At the MACE-MPA-0 (machine-learned potential) level, monoclinic Al4NPAs2 [Cm] (under biaxial strain of +1.5% in the (001) plane) shows an average volume per atom of 19.1 Å³ per atom.
According to PBE, orthorhombic Rh5Ti3 [Pbam] (+2.25% [100]/[001] shear strain) has a calculated energy gap of 0.00 eV.
According to PBE, Mg4SeTe3 [P3m1] (+0.75% biaxial strain in the (0001) plane) has an E(ε) − E(0) of 0.693 meV atom⁻¹ and a mean in-plane stress (negative in compression) of 0.453 GPa.
According to Stillinger-Weber (force field), trigonal ordered CdS0.25Se0.5Te0.25 [P3m1] (under biaxial strain of -2% in the (0001) plane) (remark: without LO-TO splitting) has a highest phonon wavenumber at q = 0 (without LO–TO splitting) of 361 1/cm.